{"compound": "YTh5", "space_group": "Cmmm", "system": "(131) surface", "method": "RPBE", "remark": "on (131), next to Th and Y, at a higher saddle than the lowest, with the bond at 1.31 Å", "ETS for CO2 dissociation in RPBE [eV]": -1.49}
{"compound": "orthorhombic Rh5Si3", "space_group": "Pbam", "system": "(041)-oriented surface", "method": "RPBE", "remark": "on (041), C nearest to Rh, O to Si, at a higher saddle than the lowest, with the bond at 1.29 Å", "ETS for CO2 dissociation in RPBE [eV]": 0.64}
{"compound": "monoclinic FeCo6Zn3", "space_group": "P2_1/m", "system": "(10-2)-oriented surface", "method": "RPBE", "remark": "on (10−2), C next to Co, O to Co and Fe", "ETS for CO2 dissociation in RPBE [eV]": 0.46}
{"compound": "rhombohedral CdIn4Sb4S", "space_group": "R3m", "system": "(11-20)-oriented surface", "method": "RPBE", "remark": "on (11−20), C next to In, O to In and Sb, at a higher saddle than the lowest, with the bond at 1.77 Å", "ETS for CO2 dissociation in RPBE [eV]": 2.08}
{"compound": "orthorhombic Ce2CoCuGe4", "space_group": "Amm2", "system": "(001)-oriented surface", "method": "RPBE", "remark": "on the first side of (001), C next to Ce and Ge, O to Ce, at a higher saddle than the lowest, with the bond at 1.30 Å", "ETS for CO2 dissociation in RPBE [eV]": 0.41}